| Formula | Symmetry | Theory | Formation energy [eV per atom] |
|---|---|---|---|
| SrAg2TlTe4 | I4mm | r2SCAN+rVV10 | -0.62 |
| Li5Fe2Cr3O10 | C2/m | DFT-PBE | -1.86 |
| BaCdS2O8 | P321 | DFT-HSE06 | -1.89 |
| pyrite-type NiAs2 | Pa-3 | DFT-PBE | -0.24 |
| NbLiCs2S4 | Fddd | DFT-PBE | -1.30 |
| FeCrO7P | P1 | r2SCAN+U | -1.92 |
| Cd2PtCaBa4 | Fmmm | DFT-r2SCAN | -0.41 |
| NH3 phase I | P213 | DFT-r2SCAN | -0.34 |
| LaAlSi2 | P-3m1 | DFT-r2SCAN | -0.56 |
| AsHBr2 | P21 | rVV10 | -0.26 |
| FeClF | Pmmn | r2SCAN+rVV10 | -1.71 |
| Nb2S2F | I4/mmm | DFT-PBE | -1.40 |